cubic silicon (space group #206), Ni_{Si} defect, 1 in 64 by r2SCAN+rVV10 → calculated gap between filled and empty levels 0.000 eV